Simulation summary

Al2AuTi (111) (P4/mmm) was studied in r2SCAN+rVV10, where its workfunction equals 4.5 eV. A chromium-on-magnesium substitution in Mg3SSe2 (Cc) was studied in r2SCAN+rVV10, against HSE06's band edges, where its energy depth of the deepest Cr-related level equals 1.45 eV, its depth of the donor charge transition level from the CBM equals 2.40 eV and its energy of the defect's acceptor level (E_VBM = 0) equals 2.96 eV. Within DFT-r2SCAN, AlCo4Os (C2/m) is found to have a site magnetic moment (max.) of 1.82 μ_B, a magnetization of 1.26 T, a modulus of the electron spin polarization P(E_F) of 39 % and a lowest energy among non-FM spin configurations, referenced to FM of 68 meV per magnetic atom. HgCdSbCl (Pmma) was studied in r2SCAN+rVV10, where its total magnetic moment per atom equals 0.0 μ_B/atom. Within r2SCAN+rVV10, Cu5K2Te5 (Cmcm) is found to have a B_0 of 31 GPa. Hf4N4Sc (I4/m) was studied in DFT-r2SCAN, where its E_ads(F) from r2SCAN equals -2.516 eV. NdGaTe2 (R-3m) was studied in DFT-r2SCAN, where its formation enthalpy equals -1.1 eV per atom. Within DFT-r2SCAN, C16SnTa8Ti7 (P-1) is found to have a total magnetic moment per atom of 0.0 μ_B/atom. The (023) surface of Sc4BiSe2 (Cmcm) was studied in DFT-r2SCAN, where its surface energy per unit area equals 0.8 J m-2. Within DFT-r2SCAN, Bi2SiTi4 (I4/mcm) (remark: the magnetic order is undecided) is found to have a site magnetic moment (max.) of 0.46 μ_B, a magnetization of 0.00 T, a modulus of the electron spin polarization P(E_F) of 0.00 % and a lowest energy among non-FM spin configurations, referenced to FM of -8 meV per magnetic atom. Within DFT-r2SCAN, CeCu2LiP2 (0001) (P-3m1) is found to have a NH3 adsorption energy ΔE_ads in the molecular state from r2SCAN of -0.71 eV. A neutral oxygen vacancy defect in magnesioferrite (Fe2MgO4) (O-rich) was studied in r2SCAN+U, where its E_f equals 4.7 eV. Within DFT-r2SCAN, Ga5Pb (041) (Cmmm) (remark: perhaps lowered by a distortion) is found to have a surface energy per unit area of 0.1 J m-2. Fe5GaPt6 (123) (Immm) was studied in DFT-r2SCAN, where its workfunction equals 4.9 eV. Within r2SCAN+U, Al2MoO6 (P42/mnm) is found to have a formation enthalpy of -2.7 eV per atom. Within DFT-r2SCAN, the (11-20) surface of CuGeAsS (R3m) (remark: on (11−20), O next to Ge, H to As) is found to have a ΔE‡_diss(H2O*, r²SCAN) of 0.62 eV, a transition-state energy E_TS for dissociative adsorption of H2O (r²SCAN) of -0.09 eV and a final-state energy for H2O dissociation onto adjacent sites (r2SCAN) of -0.88 eV. T2-B2SiV5 was studied in DFT-r2SCAN, where its formation enthalpy equals -0.8 eV per atom. IrO3Sc (Pnma) was studied in DFT-r2SCAN, where its formation enthalpy equals -2.2 eV per atom. Within DFT-r2SCAN, Au3Pd4Sn (I4/mmm) is found to have a formation enthalpy of -0.3 eV per atom. Within DFT-r2SCAN, the (100) surface of Ru3Al2Ge (Cmmm) is found to have a workfunction of 4.7 eV. PaSc2 (R-3m) was studied in DFT-r2SCAN, where its total magnetic moment per atom equals 0.0 μ_B/atom. Cr (210) (Pm-3n) (no spin) was studied in DFT-r2SCAN, where its surface energy per unit area equals 3.7 J m-2. Experimentally, Cr (bcc, Im-3m) has a mean surface energy of 2.2 J/m². Within DFT-r2SCAN, a neutral N vacancy in La2TlN (Cmcm) is found to have a change in total supercell magnetisation on introducing a vacancy of 0.00 μ_B. F48Mn23Zn (P1) was studied in r2SCAN+U, where its modulus of rigidity (G) equals 26 GPa and its Young modulus equals 70 GPa.